Calculated properties

Q: What does rSCAN give for Mo2Ru2CP3 (space group P3m1)?
A: The density of states within about 0.2 eV of the Fermi energy is 0.609 states/eV per atom.

Task: estimate the r²SCAN result for Ca2NbWO6 (space group P4/m) (at 8 gigapascals).
Answer: density of states within about 0.2 eV of the Fermi energy 0.282 states/eV per atom